We ran DFT (r2SCAN) on an O atom (bonded to 2 Ga and 1 Zn; 3.67 Å from the defect) at interstitial H (charge +1; as a hydroxyl; nearest metals Zn at 2.4 Å, Ga at 2.5 Å, Ga at 2.8 Å, Ga at 2.8 Å and Ga at 2.9 Å) in Ga-Zn-O in the amorphous phase (Ga:Zn at. ratio 2:1) (remark: such values missed their lab check; a learned potential made the glass; includes a lasting rearrangement of the glass) and found that its C_Q (e²qQ/h) of ¹⁷O is -5.21 MHz and its η (EFG) is 0.59.
We ran RPBE on r2SCAN geometries on antimony impurity atoms dissolved in TiSi₂ (Fddd, no. 70) (rich limits from the elemental reference phases or the onset of spontaneous vacancy formation, neglecting secondary compound phases) (remark: the same calculation in r2SCAN missed its lab check) and found that its Q (V_Si mechanism, equilibrium, Ti-rich, from the most stable site) is 2.01 eV and its equilibrium activation energy for diffusion by the Si vacancy mechanism, relative to its most stable site (Si-rich limit) is 2.78 eV.
We ran DFT (r2SCAN) on TiO₂ (P4₂/mnm, no. 136) (rutile type, tensile loading in the [100] direction, transverse and shear stresses relaxed) (remark: not checked against measurements; approximate; only a few wavevectors were tested) and found that its ideal strength (true stress, limited by phonon instability) is 2.90 GPa and its tensile ε_eng at instability onset is 1.86 %.
When the product complex of the gas-phase protolysis Ru(C2H5)Cp(CO)2 + PH3 → Ru(C2H5)(PH2)(CO)2 + CpH (singlet spin state) is calculated with ωB97X-D3(BJ), the S_rel (298 K, 1 bar, separated reactants as zero) is -162.6 J/(mol K) and the sum of Hirshfeld atomic charges Σq over the fragment from reactant 1 is 0.14 e.